Calculations on the point defect Va(Ni) (q = 0) (next to 6 Fe and 6 Ni) in Fe3PtNi4 (space group #166) (32-atom cell) with HSE06 (remark: doubtful) yield a total spin magnetic moment of the cell of 53.23 Bohr magnetons.
With AM05, we obtain for the point defect Bi(Zn) (site 1 of 2) in Zn3Ta2O8 (space group #15) (1 in 6) a total spin magnetic moment of the cell of 0.999 Bohr magnetons and a largest local magnetic moment (spin contribution) of 0.307 Bohr magnetons.